We ran DFT (r2SCAN) on L12 VCo3 and found that its net moment is 0.46 μB per atom. We ran DFT (r2SCAN) on ZrRu2O5 in Pmn2_1 and found that its largest atomic moment is 1.14 μB, its magnetisation is 0.00 T and its size of the spin polarisation at Fermi level is 0.00 %.